First-principles data

Rb2Al2V2O9 (P-1)
functional: hybrid DFT (HSE06)
calculated minimum direct band gap: 5.16 eV
bandgap calculated with spin–orbit coupling (SOC): 5.15 eV

La₄Cu₃O₄Se₄ (I4̄2m)
functional: DFT (r2SCAN)
hyperbolic bandwidth: 0.17 eV
avg. Im ε_inter for λ from 800 to 2500 nm: 0.45